Computed values

crystal & space group & system & theory & remark & result \\
\hline
Pd8Y & I4/mmm, No. 139 & (301)-oriented surface & DFT (r2SCAN) & on (301), next to Pd & H2S dissociation barrier relative to the adsorbed molecule at the r2SCAN level 0.09 eV; ETS(H2S dissociation, r²SCAN) -0.696 eV \\
In2Pt3 & P6_3/mmc, No. 194 & (0001)-oriented surface & DFT (r2SCAN) & on (0001), S next to In, H to Pt & H2S dissociation barrier relative to the adsorbed molecule at the r2SCAN level 0.35 eV; ΔE‡_diss from H2S(g) (r²SCAN) 0.06 eV; r2SCAN final-state (FS) energy of H2S split into neighbouring adsorbates -0.45 eV; ETS(H2S dissociation, r²SCAN) 0.056 eV \\